DFT results

Compound, Symmetry, System, Theory, Remark, Result
NbB₂, P6/mmm, "F bound to the B vacancy, F coordinated by 1 B", r²SCAN, "the real crystal is probably full of vacancies, unlike this ideal one", partial charge on fluorine from Bader analysis -0.96 e; volume of the F atom's Bader basin 8.1 Å^3
SiH₂Cl₂/InAs(110) adsorption system with a bare substrate, -, "coverage 0.64 per nm², reacted: split into SiH2Cl (on As) and Cl (on In), 1 Si-Cl bond opened", rev-vdW-DF2//r2SCAN+rVV10, the same calculation in r2SCAN+rVV10 missed its lab check; other products may be lower, "adsorption energy with surface reaction, referenced to the gas-phase molecule (exothermic negative) -0.59 eV"
"HCOOH(ads) → HCO(ads) + OH(ads) on Ru(0001) at a 1,3-cyclohexadiene precoverage of 1.3 nm⁻²", -, "1.59 nm² cell, chd: 1,3-cyclohexadiene", harmonic transition-state theory on optB88-vdW//rev-vdW-DF2, the same calculation in rev-vdW-DF2 missed its lab check on clean surfaces' barriers; the search may have missed a lower arrangement of the layer; any barrier to entering the layer is left out, "base-10 logarithm of the reaction probability per incident gas molecule at 300 °C, if not blocked by the layer 0.0"
Mo-doped Zn₂SnO₄ (P₄₁₂₂) with 3.12% of the Zn sites substituted (7.7×10²⁰ cm⁻³), -, "r2SCAN cell dimensions of the dopant-free crystal, periodic neutral dopants on 6-coordinate sites with O ligands, spin-orbit effects excluded", LAK on r2SCAN geometries, not checked against measurements, Mo contribution to the conduction band minimum 0.8 %; spin splitting at the bottom of the conduction band (E_minority − E_majority) 0.013 eV
Ti₂AlN, P6₃/mmc, "MAX phase, (0001)[21̄1̄0] shear, other stresses relaxed", RPBE, the same calculation in r2SCAN missed its lab check, ideal shear strength τ_max (first peak of true stress vs. strain) 12.6 GPa
"Si DB with three C nearest neighbours near the interface of SiO₂/4H-SiC, polar faces", -, "0.8 Å into the 4H-SiC from interface 1, the Si face, (0001), of 4H-SiC against SiO2, total charge 0, reaction: Si-H + H′2 → Si-H′ + HH′", RPBE, one path at one site in one model; an end point may not be fully relaxed; the products have a lower arrangement; the same calculation in HSE06 missed its lab check, reverse barrier 2.51 eV
"(Ca, Hf) co-doped layered hexagonal AlN with 16.7% Ca and 16.7% Hf on the cation sites, layers held flat", -, "lattice-matched in plane to wurtzite (0001), biaxially strained by -1%, one SQS supercell (Al₃₂Ca₈Hf₈N₄₈)", PBEsol, not checked against measurements, energy above the wurtzite film 331.4 meV per formula unit
a-In-Zn-O (cation ratio In:Zn = 1:1), -, "Zn atom (bonded to 3 O; to 4 O without the defect; 2.56 Å from the defect) at interstitial H (charge +1; as a hydroxyl; nearest metals In at 2.6 Å, Zn at 2.6 Å, In at 2.6 Å, In at 2.7 Å and In at 3.2 Å)", HSE06 on r2SCAN geometries, such values missed their lab check; a learned potential made the glass, C_Q(⁶⁷Zn) 57.5 MHz
amorphous In-Ga-Zn oxide (In:Ga:Zn = 1:4:1), -, "O atom (bonded to 3 Ga at 1.88 to 1.94 Å), defect-free, quenched sample 6", HSE06 on r2SCAN geometries, such values missed their lab check; a learned potential made the glass, NQCC C_Q for ¹⁷O 4.81 MHz
a-In-Zn-O (cation ratio In:Zn = 1:2), -, "O atom (bonded to 2 In and 2 Zn; 3.12 Å from the defect) at an O vacancy holding one H (charge +1; as H on metal; the missing O was bonded to 3 Zn; nearest metals Zn at 1.7 Å, Zn at 1.8 Å, Zn at 2.7 Å, Zn at 2.9 Å and Zn at 3.2 Å)", HSE06 on r2SCAN geometries, such values missed their lab check; a learned potential made the glass, NQCC C_Q for ¹⁷O -1.89 MHz
"aqueous cleavage of the Si-C bond of Si(OH)₃-CH₂F (a cluster model of a low-k film, as made or after a plasma) by acid hydrolysis with H₃O⁺", -, "3 additional explicit water molecules, 1 M etchant, associative mechanism", ωB97M-V/SMD//B3LYP-D4, "this method missed its lab check; probably too high, as the hydronium must stay beside the bond", "ΔG‡ at 25 °C (maximum rise in G from the reactants or any prior minimum) 190.9 kJ mol⁻¹; log10 k (Eyring, per bond, k in s⁻¹, 25 °C, 1 M etchant) -20.6; log k_2 (Eyring, per bond, k_2 in M⁻¹ s⁻¹, 25 °C, infinite dilution) -20.6"
"vacancy-compensated Er-doped HfO₂ in the antipolar Pbca structure, 6.25% Er on cation sites, 1.56% V_O on O sites", -, "in-plane lattice fixed to the polar phase's (001) plane at -2% biaxial strain, most stable orientation of this phase, one Hf₃₀Er₂O₆₃ special quasirandom structure", LDA, not checked against measurements, pseudocubic short-axis length 4.891 Å; intermediate pseudocubic lattice parameter 5.089 Å; longest edge of the pseudocubic cell 5.202 Å
"hydroxylated β-Ga₂O₃(010) surface (5.8 terminal OH nm⁻², 5.8 bridging OH nm⁻²)", -, "reaction O-SnBr3* + H2O → O-SnBr2(OH)* + HBr (co-reactant's ligand exchange; following O-H* + SnBr4 → O-SnBr3* + HBr; the grafted Sn is bonded to one O and two OH of the surface), slab model with a 1.37 nm² lateral cell", HSE06-D3(BJ)//r2SCAN+rVV10, not checked against measurements, "pre-reaction adsorption energy, negative when bound -0.84 eV; reaction energy from separated reactants to separated products 0.84 eV; overall reaction energy at the best site found, separated reactants to separated products 0.62 eV"
(0001) face of β-Si₃N₄ bearing 6.0 NH₂ and 6.0 NH per 100 Å², -, "reaction N-H* + SiBr4 → N-SiBr3* + HBr (first ligand exchange), simulation box cross-sectional area: 1.50 nm2", transition-state theory on r2SCAN+rVV10, this method missed its lab check on barriers, log10 of the rate constant (s⁻¹) for reaction from the adsorbed state at 300 °C 8.8; log10 of the rate constant (s⁻¹) for reaction from the adsorbed state at 400 °C 9.3
reaction Ir(cod)(Cp)* → Ir(cod)* + (Cp)* on Ir(100), -, "cod: 1,5-cyclooctadiene", optB88-vdW//rev-vdW-DF2, this method puts whole depositions too far uphill, "surface reaction energy ΔE, each adsorbate in its own cell -3.96 eV"
vapor-phase conversion of GeCl₄ and GeH₄ into GeHCl₃ and GeH₃Cl by exchange of ligands, -, -, r2SCAN-D4//ωB97X-D3(BJ), not checked against measurements, enthalpic barrier at 298 K from infinitely separated reactants along the singlet reaction path 168.2 kJ mol⁻¹
bare Cu(100), -, "ordered monolayer of the phosphonic acid C11H23O3P (R-PO(OH)2 → RPO3H* + ½ H2, R = undec-10-enyl), 5.26 molecules per nm², 2 per cell", BEEF-vdW on rev-vdW-DF2 geometries, "not checked against measurements; a proton has passed between the heads, so the equation gives their average form", reaction energy per molecule relative to the uncoated surface and gas-phase molecules (negative = favorable) -1.74 eV
substitutional Ag on the Ru site in amorphous Ru₇₂B₂₈, -, "mean across local environments, one per site", PBEsol on r2SCAN geometries, not checked against measurements; a learned potential made the glass; only 2 sites gave a value; sites were chosen for an easy hop of the host's atom, migration barrier into a neighboring Ru vacancy 0.48 eV
Ge, -, "vacancy-indium pair (V_Ge–In_Ge), at the measured lattice, charge -1, atom: In with 6 Ge at 2.83 to 2.88 Å, part of the defect", r2SCAN ΔSCF, "such values missed their lab check, which had only other elements; the ground state's spin is unsure; one k-point can split like atoms by about 0.3 eV; less sure, as charge may have moved towards the hole", In 3d core-level binding energy shift relative to substitutional In on the Ge site in charge state -1 0.38 eV; final-state contribution to the In 3d core-level shift relative to In on the Ge site in charge state -1 -0.07 eV
Os, P6₃/mmc, scandium impurity atoms dissolved, RPBE on r2SCAN geometries, the same calculation in r2SCAN missed its lab check on differences between solutes, "equilibrium vacancy-mechanism diffusion activation energy Q, measured from its lowest-energy site 5.61 eV"
NbSi₂, P6₂22, "B bound to the Si vacancy, B with 7 Si and 5 Nb neighbors", r²SCAN, -, closest B-Si contact 2.43 Å; closest B-Nb contact 2.57 Å; B offset from the closest perfect-lattice Si position (a vacancy) 0.03 Å
a-In-Zn-O (cation ratio In:Zn = 5:1), -, "Zn atom (bonded to 4 O; 3.98 Å from the defect) at interstitial H (charge -1; as a hydroxyl; nearest metals Zn at 2.2 Å, In at 2.4 Å, In at 2.5 Å, In at 2.7 Å and In at 3.1 Å)", r²SCAN, "such values missed their lab check; a learned potential made the glass; the structure isn't a minimum in HSE06; it may ionize in a larger cell; metals trap two of the electrons, and in HSE06 such forms are almost never as stable as charge +1; includes a lasting rearrangement of the glass", C_Q(⁶⁷Zn) 18.2 MHz; electric-field-gradient (EFG) asymmetry η 0.36
CdTe, -, "cadmium-site zirconium, charge +2, atom: Cd with 4 Te at 2.81 to 2.98 Å, 4.7 Å from the defect", PBEsol ΔSCF on r2SCAN geometries, "such values missed their lab check, which had only other elements", ΔBE(Cd 3d) vs. defect-free bulk 0.53 eV
amorphous In₂O₃ with one added Rh atom, -, "charge: +3, configurational average over supercells", r2SCAN+rVV10 on r2SCAN geometries, not checked against measurements; a learned potential made the glass; charge or spin leaves the guest in some cells; a lower path may be missing, "migration energy barrier to a distance of 10 Å, referenced to the lowest site 3.61 eV"
monoclinic ZrO₂, -, "scandium-germanium pair (Sc_Zr–Ge_Zr), charge 0, spin 1/2, about C1 symmetry, nucleus: Sc with 6 O at 2.05 to 2.28 Å, part of the defect, 2.85 Å from the atom with the most spin", HSE06, "a lower, rearranged state exists", N↑ − N↓ in the atom's Voronoi cell 0.003 electrons; net p-electron spin within the atom's projector augmented-wave sphere 0.001 electrons
amorphous In-Ga-Zn oxide (In:Ga:Zn = 2:1:3), -, "O atom (bonded to 2 In and 2 Zn; 3.07 Å from the defect) at interstitial H (charge +1; as a hydroxyl; nearest metals Ga at 2.2 Å, Zn at 2.4 Å, Zn at 2.6 Å, Ga at 2.9 Å and In at 2.9 Å)", r²SCAN, "such values missed their lab check; a learned potential made the glass; the sign means little, as η is near 1", NQCC C_Q for ¹⁷O -2.41 MHz; electric-field-gradient (EFG) asymmetry η 0.95
amorphous In-Ga-Zn oxide (In:Ga:Zn = 5:1:6), -, "O atom (bonded to 1 In and 3 Zn; 3.82 Å from the defect) at interstitial H (charge +1; as a hydroxyl; nearest metals Zn at 2.4 Å, In at 2.5 Å, In at 2.6 Å, In at 2.7 Å and In at 3.0 Å)", r²SCAN, such values missed their lab check; a learned potential made the glass; the structure isn't a minimum in HSE06, NQCC C_Q for ¹⁷O 2.45 MHz; electric-field-gradient (EFG) asymmetry η 0.48
reaction MoF5(g) + 17/4 SiH4(g) → MoSi2(s) + 1/4 SiF4(g) + 2 SiF2(g) + 17/2 H2(g), -, -, r2SCAN+rVV10//rev-vdW-DF2, "this method missed its lab check, putting depositions too far uphill", reaction energy from total electronic energies -4.09 eV; reaction Gibbs energy at 200 °C with all gaseous species at partial pressures of 1 bar -7.24 eV; reaction Gibbs energy at 300 °C with all gaseous species at partial pressures of 1 bar -7.83 eV; reaction Gibbs energy at 400 °C with all gaseous species at partial pressures of 1 bar -8.44 eV
TaAl₃, I4/mmm, "D0₂₂, (001)[010] shear, other stress components relaxed", r²SCAN, not checked against measurements; in r2SCAN an instability sets in before the peak, engineering shear strain at peak shear stress 30 %
the reaction AlH3(N(CH3)3)* → AlH2(N(CH3)3)* + H* on Al-terminated Al3Ti(110) precovered with 7.1 CH3 per nm², -, 1.4 nm² cell, harmonic transition-state theory on rev-vdW-DF2, "this method missed its lab check on clean surfaces' barriers; an adsorbed state may be short-lived; the layer has a lower arrangement that the search missed; the layer rearranges into a higher form than its reference, and a lower one may exist; the search may have missed a lower arrangement of the layer; the layer is metastable; may be too fast, as any rise to the separated fragments isn't counted", log10 of the forward rate coefficient in s⁻¹ at 200 °C 10.0; log10 of the forward rate coefficient in s⁻¹ at 300 °C 10.5; log10 of the forward rate coefficient in s⁻¹ at 400 °C 10.9
amorphous oxide with a metal composition of In:Ga:Zn = 1:3:6, -, O vacancy (charge +2), r²SCAN, "not checked against measurements; a learned potential made the glass; without the cell's charged background, about 0.2 eV higher per unit of positive charge; with the core hole its sign may differ; some sites aren't minima in HSE06; most sites include a lasting rearrangement of the glass", "initial-state O 1s BE shift (avg. over O within 4 Å of the defect vs. same atoms without it, avg. of 37 sites) 0.15 eV; lowest of 37 per-site averages of the initial-state O 1s XPS binding energy shift for oxygen within 4 Å of the defect, with respect to the same atoms in its absence -0.17 eV; initial-state chemical shift of the O 1s binding energy (average for neighbouring O atoms up to 4 Å from the defect, relative to their own defect-free values, upper end of the range over 37 sites) 0.39 eV"
α-Al₂O₃(0001) hydroxylated to 15.3 bridging OH/nm², -, "reaction OH* + N2H4 → NHNH2* + H2O (surface group's replacement), simulation box cross-sectional area: 1.37 nm2", transition-state theory on r2SCAN+rVV10, not checked against measurements; a higher saddle may lie on the way; the product isn't quite the equation's; the products lie above the transition state, log10 of the rate constant (s⁻¹) for reaction from the adsorbed state at 100 °C -26.0; log10 of the rate constant (s⁻¹) for reaction from the adsorbed state at 200 °C -17.6; log10 of the rate constant (s⁻¹) for reaction from the adsorbed state at 300 °C -12.2; log10 of the rate constant (s⁻¹) for reaction from the adsorbed state at 400 °C -8.3